Calculated properties

AgZnAsO4 (I-4), Si substitutional on As (Si_As), in equilibrium with the competing phases the host would decompose into; r2SCAN with HSE06 band edges (remark: further charges may be stable); formation energy (EF = Eg/2): 1.61 eV
Ba2SrAs4 (Fdd2), Sn on As's site, site 16b at 0.08 0 0.01, in the growth that favours it most; r2SCAN+rVV10 with HSE06 band edges; formation energy at the VBM for charge state +1: 1.16 eV; formation energy at the VBM for charge state 0: 1.31 eV; formation energy at the VBM for charge state -1: 2.04 eV
Pb2Cu(OH)4Cl2 (P4mm), (102) surface, ending in Pb over 2 O, from the bulk band edges; r2SCAN+rVV10; ionization potential (IP): 5.31 eV
Ag2In2GeS6 (Cc), neutral vacancy on the Ge sublattice (V_Ge), Ge-rich limit; DFT-r2SCAN; change in total magnetization: 0.0 Bohr magnetons
Rh8Zn5B4 (130) surface (Cmmm), B termination above B and Rh; DFT-r2SCAN; WF: 5.09 eV
orthorhombic LaGaO3 (Pnma), Si substitutional on Ga (Si_Ga), Δμ at the growth limit of lowest defect ΔHf; r2SCAN with HSE06 band edges (remark: further charges may be stable); formation energy at the VBM for charge state +1: -2.25 eV; formation energy at the VBM for charge state 0: 3.15 eV
SrAs2O6 (P-31m), La substitutional on Sr (La_Sr); r2SCAN with HSE06 band edges; number of unpaired electrons per defect of charge +1: 0.00; number of unpaired electrons per defect of charge 0: 1; number of unpaired electrons per defect of charge -1: 0.00
Ti4GeSi7 (I212121), (011) surface, ending in TiSi2 over TiGeSi; DFT-r2SCAN; WF: 4.24 eV
Zr1.25Sc3.75Si3 (P63/mcm), disordered solid solution; DFT-r2SCAN; ΔH_mix: 11.5 meV/atom; solid-solution interaction parameter W: 0.098 eV per shared site; density: 3.90 g/cm^3; excess volume over the linear Vegard interpolation between end members: -0.3 %
C14 TiZn2 (P63/mmc), (10-11) surface, ending in half a plane of Ti over 2 Zn; DFT-r2SCAN; WF: 4.33 eV
BiSb3S6 (001) surface (P21/m), S termination above S and Sb; r2SCAN+rVV10; outward shift δz of outer S atoms with respect to mid-slab: 0.00 angstrom
NaLa2OsO6 (11-3) surface (P21/c), O termination above 2 O; DFT-r2SCAN; magnetization integrated within the sphere around each topmost Os atom: 1.17 Bohr magnetons